{"compound": "Ga3SiCN3", "space_group": "Pm", "method": "r²SCAN", "rms atomic displacement of gallium per Cartesian direction at 298 K [Å]": 0.056, "rms atomic displacement of silicon per Cartesian direction at 298 K [Å]": 0.051, "rms atomic displacement of carbon per Cartesian direction at 298 K [Å]": 0.058, "rms atomic displacement of nitrogen per Cartesian direction at 298 K [Å]": 0.059}
{"compound": "wolframite-type manganese(II) molybdate", "method": "r2SCAN+U", "rms atomic displacement of manganese per Cartesian direction at 298 K [Å]": 0.082, "rms atomic displacement of molybdenum per Cartesian direction at 298 K [Å]": 0.067, "rms atomic displacement of oxygen per Cartesian direction at 298 K [Å]": 0.085}
{"compound": "SrAg2GeS4", "space_group": "I222", "method": "r²SCAN", "rms atomic displacement of silver per Cartesian direction at 298 K [Å]": 0.159, "rms atomic displacement of strontium per Cartesian direction at 298 K [Å]": 0.131, "rms atomic displacement of germanium per Cartesian direction at 298 K [Å]": 0.098, "rms atomic displacement of sulfur per Cartesian direction at 298 K [Å]": 0.115}
{"compound": "bismuth(III) bromide (BiBr3)", "space_group": "C2/m", "method": "r2SCAN+rVV10", "rms atomic displacement of bismuth per Cartesian direction at 298 K [Å]": 0.150, "rms atomic displacement of bromine per Cartesian direction at 298 K [Å]": 0.181}
{"compound": "MgTi2VO6", "space_group": "R3", "method": "r2SCAN+U", "rms atomic displacement of magnesium per Cartesian direction at 298 K [Å]": 0.070, "rms atomic displacement of titanium per Cartesian direction at 298 K [Å]": 0.060, "rms atomic displacement of vanadium per Cartesian direction at 298 K [Å]": 0.061, "rms atomic displacement of oxygen per Cartesian direction at 298 K [Å]": 0.070}
{"compound": "Cd2Ge2As3P", "space_group": "C2", "method": "r2SCAN+rVV10", "rms atomic displacement of cadmium per Cartesian direction at 298 K [Å]": 0.124, "rms atomic displacement of germanium per Cartesian direction at 298 K [Å]": 0.093, "rms atomic displacement of arsenic per Cartesian direction at 298 K [Å]": 0.099, "rms atomic displacement of phosphorus per Cartesian direction at 298 K [Å]": 0.098}
{"compound": "KVO2(SO4)", "space_group": "P212121", "method": "r²SCAN", "rms atomic displacement of potassium per Cartesian direction at 298 K [Å]": 0.153, "rms atomic displacement of vanadium per Cartesian direction at 298 K [Å]": 0.105, "rms atomic displacement of sulfur per Cartesian direction at 298 K [Å]": 0.109, "rms atomic displacement of oxygen per Cartesian direction at 298 K [Å]": 0.135}
{"compound": "ZnSnSbAs", "space_group": "R3m", "method": "r2SCAN+rVV10", "rms atomic displacement of zinc per Cartesian direction at 298 K [Å]": 0.124, "rms atomic displacement of tin per Cartesian direction at 298 K [Å]": 0.116, "rms atomic displacement of antimony per Cartesian direction at 298 K [Å]": 0.113, "rms atomic displacement of arsenic per Cartesian direction at 298 K [Å]": 0.110}
{"compound": "CoCrV4O12", "space_group": "P1", "method": "r2SCAN+U", "rms atomic displacement of cobalt per Cartesian direction at 298 K [Å]": 0.091, "rms atomic displacement of chromium per Cartesian direction at 298 K [Å]": 0.077, "rms atomic displacement of vanadium per Cartesian direction at 298 K [Å]": 0.089, "rms atomic displacement of oxygen per Cartesian direction at 298 K [Å]": 0.116}
{"compound": "Ag2ScAlSe4", "space_group": "Pmn21", "method": "r2SCAN+rVV10", "rms atomic displacement of silver per Cartesian direction at 298 K [Å]": 0.210, "rms atomic displacement of scandium per Cartesian direction at 298 K [Å]": 0.143, "rms atomic displacement of aluminum per Cartesian direction at 298 K [Å]": 0.134, "rms atomic displacement of selenium per Cartesian direction at 298 K [Å]": 0.150}
{"compound": "InSe3", "space_group": "P1", "method": "r2SCAN+rVV10", "rms atomic displacement of indium per Cartesian direction at 298 K [Å]": 0.134, "rms atomic displacement of selenium per Cartesian direction at 298 K [Å]": 0.133}
{"compound": "BaRhTeO6", "space_group": "P312", "method": "r²SCAN", "rms atomic displacement of barium per Cartesian direction at 298 K [Å]": 0.095, "rms atomic displacement of rhodium per Cartesian direction at 298 K [Å]": 0.070, "rms atomic displacement of tellurium per Cartesian direction at 298 K [Å]": 0.070, "rms atomic displacement of oxygen per Cartesian direction at 298 K [Å]": 0.096}
{"compound": "BaAu2GeS4", "space_group": "I222", "method": "r2SCAN+rVV10", "rms atomic displacement of barium per Cartesian direction at 298 K [Å]": 0.145, "rms atomic displacement of gold per Cartesian direction at 298 K [Å]": 0.135, "rms atomic displacement of germanium per Cartesian direction at 298 K [Å]": 0.115, "rms atomic displacement of sulfur per Cartesian direction at 298 K [Å]": 0.131}
{"compound": "ZnInAlTeSe3", "space_group": "P1", "method": "r2SCAN+rVV10", "rms atomic displacement of zinc per Cartesian direction at 298 K [Å]": 0.122, "rms atomic displacement of indium per Cartesian direction at 298 K [Å]": 0.114, "rms atomic displacement of aluminum per Cartesian direction at 298 K [Å]": 0.106, "rms atomic displacement of tellurium per Cartesian direction at 298 K [Å]": 0.106, "rms atomic displacement of selenium per Cartesian direction at 298 K [Å]": 0.108}
{"compound": "ordered CuGaSe1.5S0.5", "space_group": "C2", "method": "r²SCAN", "rms atomic displacement of copper per Cartesian direction at 298 K [Å]": 0.123, "rms atomic displacement of gallium per Cartesian direction at 298 K [Å]": 0.095, "rms atomic displacement of selenium per Cartesian direction at 298 K [Å]": 0.092, "rms atomic displacement of sulfur per Cartesian direction at 298 K [Å]": 0.092}
{"compound": "Ag3NSeO3", "space_group": "R3c", "method": "r²SCAN", "rms atomic displacement of silver per Cartesian direction at 298 K [Å]": 0.159, "rms atomic displacement of nitrogen per Cartesian direction at 298 K [Å]": 0.133, "rms atomic displacement of selenium per Cartesian direction at 298 K [Å]": 0.111, "rms atomic displacement of oxygen per Cartesian direction at 298 K [Å]": 0.146}
{"compound": "BaTiGe2O7", "space_group": "C2", "method": "r²SCAN", "rms atomic displacement of barium per Cartesian direction at 298 K [Å]": 0.084, "rms atomic displacement of titanium per Cartesian direction at 298 K [Å]": 0.070, "rms atomic displacement of germanium per Cartesian direction at 298 K [Å]": 0.066, "rms atomic displacement of oxygen per Cartesian direction at 298 K [Å]": 0.094}
{"compound": "PrBS3", "space_group": "Pna21", "method": "r²SCAN", "rms atomic displacement of praseodymium per Cartesian direction at 298 K [Å]": 0.094, "rms atomic displacement of boron per Cartesian direction at 298 K [Å]": 0.098, "rms atomic displacement of sulfur per Cartesian direction at 298 K [Å]": 0.103}
{"compound": "BaCrTeO6", "space_group": "C2", "method": "r²SCAN", "rms atomic displacement of barium per Cartesian direction at 298 K [Å]": 0.096, "rms atomic displacement of chromium per Cartesian direction at 298 K [Å]": 0.077, "rms atomic displacement of tellurium per Cartesian direction at 298 K [Å]": 0.072, "rms atomic displacement of oxygen per Cartesian direction at 298 K [Å]": 0.096}
{"compound": "KNiIO6", "space_group": "P312", "method": "r²SCAN", "rms atomic displacement of potassium per Cartesian direction at 298 K [Å]": 0.125, "rms atomic displacement of nickel per Cartesian direction at 298 K [Å]": 0.071, "rms atomic displacement of iodine per Cartesian direction at 298 K [Å]": 0.069, "rms atomic displacement of oxygen per Cartesian direction at 298 K [Å]": 0.090}
{"compound": "TiV2MoO6", "space_group": "R3", "method": "r2SCAN+U", "rms atomic displacement of titanium per Cartesian direction at 298 K [Å]": 0.066, "rms atomic displacement of vanadium per Cartesian direction at 298 K [Å]": 0.064, "rms atomic displacement of molybdenum per Cartesian direction at 298 K [Å]": 0.058, "rms atomic displacement of oxygen per Cartesian direction at 298 K [Å]": 0.074}
{"compound": "MgTaV2O6", "space_group": "P1", "method": "r2SCAN+U", "rms atomic displacement of magnesium per Cartesian direction at 298 K [Å]": 0.072, "rms atomic displacement of tantalum per Cartesian direction at 298 K [Å]": 0.058, "rms atomic displacement of vanadium per Cartesian direction at 298 K [Å]": 0.061, "rms atomic displacement of oxygen per Cartesian direction at 298 K [Å]": 0.071}
{"compound": "Mg3Te2Se", "space_group": "Cc", "method": "r2SCAN+rVV10", "rms atomic displacement of magnesium per Cartesian direction at 298 K [Å]": 0.134, "rms atomic displacement of tellurium per Cartesian direction at 298 K [Å]": 0.125, "rms atomic displacement of selenium per Cartesian direction at 298 K [Å]": 0.120}
{"compound": "AuAsO2", "space_group": "C2", "method": "r2SCAN+rVV10", "rms atomic displacement of gold per Cartesian direction at 298 K [Å]": 0.117, "rms atomic displacement of arsenic per Cartesian direction at 298 K [Å]": 0.109, "rms atomic displacement of oxygen per Cartesian direction at 298 K [Å]": 0.141}